We ran r²SCAN on a Cu substitutional on Ni in SrNi₂Ge (P6₃/mmc) (1/16 substitution) and found that its length of lattice vector a is 4.103 Å, its length of lattice vector c is 10.48 Å, its mean dopant–neighbour distance over the 6 closest atoms is 2.455 Å and its relative change in mean atomic volume is 0.415 %.
We ran r²SCAN on an I substitutional on Te (2-fold site) in Al₅Sb₃Te₃ (Pm) (1/9 substitution) and found that its length of lattice vector a is 4.351 Å, its length of lattice vector b is 12.96 Å, its length of lattice vector c is 6.113 Å, its mean dopant–neighbour distance over the 2 closest atoms is 2.692 Å and its relative change in mean atomic volume is 0.834 %.
We ran LDA on BaMg₆Ag₂Au₂ (Amm2) and found that its N(E) within ~0.4 eV of EF is 0.505 states/eV per atom.
We ran HSE06 on a neutral vacancy on the F sublattice in Rb₂PdF₂Cl₂ (Pmm2) (cell size N_atoms = 28) and found that its calculated gap between the highest occupied and lowest unoccupied levels is 2.227 eV, its total spin magnetic moment of the cell is 1 μ_B and its largest local magnetic moment (spin contribution) is 0.612 μ_B.
When the (110) Ca₃SnSe₄ surface (P4/mmm) (film thickness 11.8 Å) is calculated with HSE06, the specific surface energy is 0.31 J m⁻².
We ran PBEsol on the (101̄0) Ca₃Bi₂Sb surface (P6₃/mcm) (film thickness 21.5 Å) (remark: doubtful) and found that its work function φ is 3.79 eV.
We ran HSE06 on the (11-20) surface of Mg2CdHgSe4 (P3m1) (4.3 Å film) and found that its conduction band minimum below the vacuum level is 3.40 eV.
When a neutral O interstitial in CsCl-type CaPd (32-atom cell, Ca-rich growth conditions) is calculated with r2SCAN+rVV10, the formation enthalpy is -4.03 eV.
When ZrPd₅Zn₄ (P4/mmm) is calculated with SevenNet-0 (machine-learned potential) (remark: doubtful: it relaxed to a cell whose proportions differ from the given one's by over 8%), the elastic stiffness coefficient c11 is 119.5 GPa, the elastic stiffness coefficient c12 is 127.4 GPa, the elastic stiffness coefficient c13 is 123.0 GPa, the elastic stiffness coefficient c33 is 152.6 GPa and the elastic stiffness coefficient c44 is 33.66 GPa.
When the (010) BaPd₂SnSb surface (P2₁/m) (film thickness 7.0 Å) is calculated with HSE06 (remark: doubtful: it includes the strain energy of another functional's geometry), the specific surface energy is 0.77 J m⁻².
We ran BLYP on PMCA Cu₂ZnSnS₄ (remark: doubtful) and found that its calculated widest band gap in the vicinity of the Fermi level is 0.630 eV.
When a neutral Ru-on-Cu antisite (site 1 of 3) in RuCu₃Al₈ (C222) (cell size N_atoms = 36) is calculated with r²SCAN, the average outward displacement of the defect's nearest neighbors is 0.011 Å and the maximum host-atom displacement is 0.046 Å.
We ran r2SCAN+rVV10+SOC on As substituting for N (next to 6 Ta) in Ta2MoN3 (P-6m2) (1 in 12) and found that its ΔE_sub is 5.43 eV.
When the (100) CsCaBr₃ surface (Cmcm) (film thickness 8.6 Å) is calculated with PBEsol, the IP is 5.86 eV.
When a neutral H interstitial in K₂RuF₂Cl₄ (C2/m) (cell size N_atoms = 36) is calculated with HSE06, the calculated widest band gap in the vicinity of the Fermi level is 1.727 eV, the calculated gap between the highest occupied and lowest unoccupied levels is 1.727 eV, the total spin magnetic moment of the cell is 9 μ_B and the largest local magnetic moment (spin contribution) is 1.385 μ_B.
We ran BLYP on a Lu substitutional on Pt in LT-TiPtGe (with 6.25% lutetium) (remark: doubtful: the cell's symmetry or starting geometry may have kept it from a lower structure) and found that its total spin magnetic moment of the cell is 2.999 μ_B and its largest local magnetic moment (spin contribution) is 0.628 μ_B.
We ran SCAN+rVV10 on ordered InSn₀.₅Ge₀.₅Te₂ (P2/m) and found that its N(E) within ~0.4 eV of EF is 0.397 states/eV per atom.
We ran PBEsol on a neutral Al-on-Co antisite (site 3 of 3) in TaMoCo₅Al (Amm2) (cell size N_atoms = 32) and found that its N(E) within ~0.4 eV of EF is 0.852 states/eV per atom.
We ran PBEsol on Ti₂Nb₂C₃ (C2/m) and found that its incompressibility is 225 GPa.
When a sheet of LaTe2S (Cmcm) (2 layers) is calculated with HSE06+D3(BJ), the N(E) within ~0.2 eV of EF is 0.141 states/eV per atom.
When the (010) surface of NaHgSe (C2/m) (10.7 Å film) is calculated with r²SCAN, the specific surface energy is 0.25 J m⁻².
When the (110) surface of MgRuNiGa (F-43m) (10.5 Å film) is calculated with r2SCAN+rVV10 (remark: doubtful), the N(E) within ~0.2 eV of EF is 0.607 states/eV per atom.
We ran r²SCAN on RhCo₄ (R3̄m) and found that its length of lattice vector a is 2.558 Å, its length of lattice vector c is 30.82 Å, its density ρ is 9.659 g/cm^3, its average nearest-neighbor distance ⟨dNN⟩ is 2.492 Å and its smallest interatomic separation is 2.475 Å.
When the (100) CaIr₂GaSi surface (P4/nmm) (film thickness 6.2 Å) is calculated with SCAN+rVV10, the calculated band gap Eg is 0.00 eV.